Computed values

crystal, symmetry, system, functional, remark, surface energy [J m⁻²]
A15 V3Sb (111) surface, -, -, DFT (PBEsol), -, 2.45
ordered Hg0.5Zn0.5SiAs2 (102) surface, I-4, -, r2SCAN meta-GGA, -, 0.66
Zr21S8, I4/m, (310) surface, r2SCAN meta-GGA, -, 1.57
Ta10Ge6Si (10-10) surface, P-31m, -, r2SCAN meta-GGA, -, 1.95
ThCr2Si2-type BaZn2As2 (103) surface, -, -, r2SCAN+rVV10, -, 0.62
PdRuSbTe3 (010) surface, Pca21, -, r2SCAN+rVV10, -, 0.79
Cu16Sb2Si7Se23 (1-11) surface, P1, -, r2SCAN meta-GGA, may be polar, 0.34
HfZr2Ge (201) surface, P42/n, -, DFT (PBEsol), -, 2.03
InBi, P4/nmm, (001) surface, rev-vdW-DF2, -, 0.35
Cr3B2 (131) surface, Cmmm, -, r2SCAN meta-GGA, -, 2.80
MgAl3SnN5 (101) surface, I-4, -, r2SCAN meta-GGA, may be polar, 2.51
Na2O2, P-62m, (10-12) surface, DFT (PBEsol), may be polar, 0.67
RaAg2GeS4 (001) surface, I222, -, r2SCAN+rVV10, -, 0.48
NaSn2(PO4)3, R-3, (2-1-16) surface, r2SCAN meta-GGA, perhaps lowered by a distortion, 1.18
Bi6Al5IrW6O36 (11-20) surface, P321, -, r2SCAN meta-GGA, may be polar, 1.02
InHf3N2, P63/mmc, (10-10) surface, r2SCAN meta-GGA, -, 1.67
Ta2V4O9, P-3c1, (10-12) surface, r2SCAN meta-GGA, -, 1.61
K4P2O6·4H2O, Cc, (010) surface, r2SCAN meta-GGA, perhaps lowered by a distortion, 0.37
ordered GaSb0.2As0.8 (10-2) surface, P21, -, r2SCAN+rVV10, -, 0.73
Ag2MgHf3Se8 (01-15) surface, R-3m, -, r2SCAN meta-GGA, may be polar, 0.48
BaPbHf2O6, R3, (01-15) surface, r2SCAN meta-GGA, -, 1.28
CsLi2BaPt2, P4/nmm, (001) surface, r2SCAN+rVV10, -, 0.16
Fe(NO3)2 (110) surface, P21/c, -, r2SCAN+U+rVV10, -, 0.42
YAgBr2Cl2 (110) surface, Cmmm, -, r2SCAN meta-GGA, -, 0.11
Sr2BeSb2 (110) surface, Pnma, -, r2SCAN+rVV10, -, 0.70
Co2Pt2N (001) surface, I4/mmm, -, r2SCAN meta-GGA, -, 1.44
SrMnSiO5 (100) surface, C2/c, -, r2SCAN meta-GGA, -, 0.65
Cu2MgSiSe3S (001) surface, Cm, -, r2SCAN meta-GGA, -, 0.35
NaAlGeO4 (100) surface, Pna21, -, r2SCAN meta-GGA, -, 1.14
Er6RuPd2 (11-21) surface, P-62m, -, r2SCAN meta-GGA, -, 1.11
Hf4Ga3, I-43d, (310) surface, r2SCAN meta-GGA, -, 1.85
GaS (0001) surface, R3m, -, r2SCAN meta-GGA, -, 0.03